Crystal, Symmetry, Theory, Bulk modulus K [GPa]
Ir5Nb, No. 10, r²SCAN, 344
Cl3CsGa, No. 2, PBEsol, 8
ordered Hg0.25Zn0.75S, No. 38, PBEsol, 72
Zr4Ti3SnO16, Pmm2, rigid-ion Morse (force field), 243
Au4Ge4La3Y, No. 12, PET-OMAD-S (machine-learned potential), 86
Ti2WCu4Al, P21/m, PET-OMat-S (machine-learned potential), 137
Cs3K2LiBi2, R-3m, HSE06, 11
Al4InPSb4, No. 82, PBEsol, 57